Simulation summary

formula, space group, theory, result
Rb3SnF7, Cm, r2SCAN, mean Bader charge (Rb) 0.92 e; mean Bader charge (Sn) 2.83 e; mean Bader charge (F) -0.80 e
tetragonal PrCo2As2, I4/mmm, r2SCAN, nearest neighbours (Co–As) 2.33 Å; nearest neighbours (Pr–As) 3.19 Å